DFT results

With ωB97X-D3(BJ), we obtain for the gas-phase protolysis Pt(CH3O)(CH3)(cod) + CH3OH → Pt(CH3O)2(cod) + CH4 (cod: 1,5-cyclooctadiene) a Pt-O distance (new bond in the first product) of 1.96 Å, a Pt-O Mayer bond order (new bond in the first product) of 0.72, a Hirshfeld charge on the Pt in the first product of 0.52 e, a H-C distance (new bond in the second product) of 1.10 Å and a H-C Mayer bond order (new bond in the second product) of 1.00.